DFT results

Crystal & System & Theory & Remark & Bond length F-W [Å] & Bond length F-W (to the surface) [Å] & Height above the adsorbate-free surface's top heavy atom [Å] \\
\hline
W(110) (clean surface) & F atom (bonded to W, and to W of the surface; one of 3 alike) of intact adsorbed WF6, adsorbed at a surface density of 0.88 × 10¹⁴ per cm² & r²SCAN+rVV10 & at best metastable, as a reacted form is lower & 2.05 & 2.11 & 2.1 \\